DFT results

When phosphorus on the sulfur site (P(S)) (next to 3 Sn) in HfS2Se2Sn (space group C2/m) (1 of 8 replaced) is calculated with r²SCAN+D3(BJ), the unit-cell edge length a is 25.24 Å, the b-axis lattice constant is 3.712 Å, the c is 6.411 Å, the mean dopant-site bond length (CN = 3) is 2.618 Å and the change in cell volume per atom is -0.004 %.

When niobium on the hafnium site (Nb(Hf)) (site 2 of 4) in Hf4S3Se7Sn (space group P3m1) (1 of 12 replaced) is calculated with r²SCAN+D3(BJ), the unit-cell edge length a is 3.713 Å, the c is 30.57 Å, the mean dopant-site bond length (CN = 6) is 2.582 Å and the change in cell volume per atom is -0.766 %.

We ran r2SCAN meta-GGA on As2CuY (space group C2/m) and found that its unit-cell edge length a is 5.483 Å, its b-axis lattice constant is 5.484 Å and its c is 10.34 Å.

When V3Mn2Co (space group P4/mmm) is calculated with r2SCAN meta-GGA (remark: doubtful), the unit-cell edge length a is 2.942 Å and the c is 8.692 Å.

We ran r2SCAN meta-GGA on Al substituting for Co (site 3 of 4) in FeCo7 (space group P-6m2) (14.3% Al) and found that its unit-cell edge length a is 2.530 Å, its c is 16.28 Å, its mean dopant-site bond length (CN = 12) is 2.532 Å and its change in cell volume per atom is 4.270 %.

When CrCsTe2 (space group C2/m) is calculated with r2SCAN meta-GGA, the unit-cell edge length a is 7.292 Å, the b-axis lattice constant is 4.209 Å, the c is 8.940 Å, the density is 5.535 g/cm3, the mean NN distance is 3.053 Å and the mean Cs–neighbor distance (12 nearest neighbors) is 3.991 Å.

When a thin film exposing the (11-20) face of AlPSZn (film thickness ~13 Å, plane indexed on the ordered lattice) is calculated with DFT (PBEsol), the unit-cell edge length a is 6.613 Å, the b-axis lattice constant is 6.641 Å, the mean NN distance is 2.301 Å and the vertical height h between the lowest and highest atoms is 12.02 Å.

We ran r2SCAN meta-GGA on tin on the cobalt site (Sn(Co)) in Co8PdS8 (space group I4/mmm) (1 of 16 replaced) and found that its unit-cell edge length a is 7.064 Å, its c is 10.14 Å, its mean dopant-site bond length (CN = 4) is 2.568 Å and its change in cell volume per atom is 4.175 %.

When iodine on the tellurium site (I(Te)) (site 2 of 4) in ordered Hf0.5Ti0.5Te2 (space group P-3m1) (1 of 24 replaced) is calculated with r²SCAN+D3(BJ), the unit-cell edge length a is 3.883 Å, the c is 26.72 Å, the mean dopant-site bond length (CN = 3) is 2.930 Å and the change in cell volume per atom is 1.575 %.

When ordered Ta0.5Nb0.5Ru3 (space group I4/mmm) is calculated with r2SCAN meta-GGA, the unit-cell edge length a is 5.479 Å and the c is 15.47 Å.

We ran r2SCAN meta-GGA on a substitutional beryllium impurity (Be(Au)) in Au (space group Im-3m) (1 of 32 replaced) and found that its unit-cell edge length a is 3.265 Å, its mean dopant-site bond length (CN = 8) is 2.608 Å and its change in cell volume per atom is -1.229 %.

When Te substituting for As (next to 1 Ga and 3 In) in In6GaAs3Sb4 (space group P1) (1 in 6) is calculated with r2SCAN meta-GGA, the unit-cell edge length a is 4.514 Å, the b-axis lattice constant is 9.995 Å, the c is 11.00 Å, the mean dopant-site bond length (CN = 4) is 2.903 Å and the change in cell volume per atom is 2.555 %.

When V5W4 (space group I4/mmm) is calculated with r2SCAN meta-GGA, the unit-cell edge length a is 9.182 Å and the c is 3.072 Å.

We ran r2SCAN meta-GGA on AuCu2La (space group R3m) and found that its unit-cell edge length a is 4.314 Å, its c is 15.07 Å, its density is 9.492 g/cm3, its mean NN distance is 2.687 Å and its minimum distance between any two atoms is 2.502 Å.

When GeN8Si4Sn (space group Pm) is calculated with DFT (PBEsol), the unit-cell edge length a is 7.827 Å, the b-axis lattice constant is 3.014 Å and the c is 7.959 Å.

When Co substituting for Pt (6-fold site) in SrPt5 (space group P6/mmm) (1 in 30) is calculated with r2SCAN meta-GGA, the unit-cell edge length a is 5.442 Å, the c is 4.351 Å, the mean dopant-site bond length (CN = 6) is 2.637 Å and the change in cell volume per atom is -0.436 %.